First-principles data

Q: What does HSE06 on r2SCAN geometries give for a Zn atom (bonded to 4 O at 1.94 to 2.08 Å) in a-InGaZnO4 (quenched structure 3, no defects) (remark: such values missed their lab check; a learned potential made the glass)?
A: The C_Q(⁶⁷Zn) is 15.1 MHz.

Q: What does r2SCAN with semicore states give for a Zn atom (bonded to 4 O at 1.95 to 2.06 Å) in amorphous In-Ga-Zn oxide (In:Ga:Zn = 1:1:4) (defect-free, quenched sample 1) (remark: such values missed their lab check; a learned potential made the glass; the sign means little, as η is near 1)?
A: The C_Q(⁶⁷Zn) is 11.3 MHz.

Task: estimate the HSE06 on r2SCAN geometries result for a Zn atom (bonded to 4 O; 3.92 Å from the defect) at an O vacancy (charge +2; the missing O was bonded to 1 In, 1 Ga and 2 Zn; nearest metals Zn at 1.7 Å, In at 2.3 Å, Ga at 2.5 Å, Zn at 3.1 Å and Zn at 3.3 Å) in amorphous In-Ga-Zn oxide (In:Ga:Zn = 1:1:2) (remark: such values missed their lab check; a learned potential made the glass; includes a lasting rearrangement of the glass).
Answer: C_Q(⁶⁷Zn) -14.7 MHz

Task: estimate the HSE06 on r2SCAN geometries result for a Zn atom (bonded to 4 O; 3.45 Å from the defect) at an O vacancy (charge 0; the missing O was bonded to 1 In and 3 Zn; nearest metals Zn at 1.8 Å, Zn at 1.8 Å, Zn at 1.8 Å, In at 2.2 Å and Zn at 3.1 Å) in a-InZnO (In:Zn = 1:3) (remark: such values missed their lab check; a learned potential made the glass; includes a lasting rearrangement of the glass).
Answer: C_Q(⁶⁷Zn) -14.4 MHz